Compound; Symmetry; Theory; Total magnetic moment per atom [μB per atom]
Cd2SiO4; R-3; DFT-r2SCAN; 0.00
Rh3Pb2Sb; P6/mmm; DFT-r2SCAN; 0.00
Sr2NiGe3; Fmmm; DFT-PBEsol; 0.00
AgHg2BS4; I-4; r2SCAN+rVV10; 0.00